Calculations on ZnSc2S4 (space group Fd-3m) with r2SCAN+rVV10 yield an E_f of -1.86 eV atom⁻¹.
With r²SCAN, we obtain for the (210) surface of Au2CdSn (space group P21/m) (remark: perhaps lowered by a distortion) a specific surface energy of 0.59 J m-2.
With HSE, we obtain for AgHg2GaS4 (space group I-42m, No. 121) an E_f of -0.44 eV atom⁻¹.
Calculations on the KInBr3 (12-30) surface (space group P-3, No. 147) with r2SCAN+rVV10 yield a specific surface energy of 0.24 J m-2.
Calculations on FeCo4Ga3 (space group P4/mmm, No. 123) with r²SCAN yield an E_f of -0.20 eV atom⁻¹.
Calculations on the (102) surface of Nb4CoSi (space group P4/mcc) (no spin) with GGA-PBEsol yield a specific surface energy of 2.80 J m-2.
With HSE, we obtain for ordered Ge0.1875Si0.8125 (space group P1, No. 1) an E_f of 0.01 eV atom⁻¹.
With r²SCAN, we obtain for a neutral calcium vacancy defect (Vac_Ca) in CaIrZn3 (space group P4/nmm, No. 129) a total magnetic moment difference (cell with one vacancy minus perfect cell) of 0.00 μ_B.
With derived from a search for surface states (r2SCAN), we obtain for orthorhombic perovskite bismuth indate (space group Pna2_1, No. 33) (remark: may differ on a face or cut of like energy; a learned potential puts a cut that couldn't be used 0.13 J/m² lower) a surface-to-bulk band gap ratio (semilocal DFT) of 87 %.
With the study of adsorption in HSE06 (starting from r2SCAN+rVV10's structures), we obtain for the ZnAlSbTe (010) surface (space group Pmn2_1, No. 31) (slab: large) a HSE06-calculated hydrogen adsorption energy ΔE_H of 1.51 eV.
Calculations on Zn4Cr3Mo(P2O7)4 (space group P1) with r2SCAN+U yield an atomic volume of 11.3 Å³ per atom.
With r²SCAN, we obtain for Y5Ni2Bi (space group I4/mcm, No. 140) a modulus of rigidity of 22 GPa and a modulus of elasticity in tension of 59 GPa.